First-principles data

When one Cl2 molecule in GeS2 in the amorphous state (one amorphous cell, at the diffusion path's bottleneck, nearest atom 2.57 Å from its center in the gas-free matrix, minimum penetrant–matrix distance Cl–S 2.83 Å) is calculated with rev-vdW-DF2 on r2SCAN+rVV10 geometries (remark: not checked against measurements; a learned potential made the glass; for the intact gas, which may also react with the glass), the barrier to permeation (highest point of the easiest path through the glass, relative to the free gas) is 0.55 eV and the barrier to diffusion (highest point of the easiest path through the glass, relative to the lowest site) is 1.39 eV. When the reaction cyclo[C(CH2CO)CHCHCHCH]* → cyclo[C(CH2C)CHCHCHCH]* + O* on Ir(100) is calculated with r2SCAN+rVV10//rev-vdW-DF2 (remark: not checked against measurements), the reaction energy (each species adsorbed separately) is -0.06 eV. When the silicon-beryllium pair (SiIn–BeGa) in CuAu-I ordered In0.5Ga0.5As (In and Ga in alternate (001) planes (the real alloy is mostly random), charge 0, atom: As with 1 Si at 2.40 Å, 1 Be at 2.41 Å, 1 Ga at 2.53 Å and 1 In at 2.65 Å, 2.4 Å from the defect) is calculated with r2SCAN ΔSCF (remark: such values missed their lab check; one k-point can split like atoms by about 0.3 eV), the core-level As 3d binding-energy shift (relative to the perfect crystal) is 0.23 eV, the initial-state part of the As 3d shift (relative to the perfect crystal) is 0.18 eV and the final-state (screening) part of the As 3d shift (relative to the perfect crystal) is 0.05 eV. We ran DFT (r2SCAN) on monoclinic Ga2O3 in C2/m, #12 (β-Ga₂O₃-type cell with a longest and b shortest, β = 104°, strain applied only perpendicular to the (010) planes, transverse dimensions held constant) and found that its distance between the Ga-O neighbours that the load stretches most (at 0% tensile strain) is 2.078 Å, its distance between the Ga-O neighbours that the load stretches most (at 1.2% tensile strain) is 2.096 Å, its distance between the Ga-O neighbours that the load stretches most (at 3% tensile strain) is 2.125 Å and its distance between the Ga-O neighbours that the load stretches most (at 6% tensile strain) is 2.178 Å.